HISS run on V_O defect in amorphous InGaZnO4 with a low density of 5.53 g/cm³, model 4 (168 atoms/cell), Fermi level at EC, reservoir ½O2 (remark: a learned potential made the glass; not checked against measurements; corrected for the glass's own relaxation) finished: lowest formation energy plus long-range migration barrier (charge +2) = 5.00 eV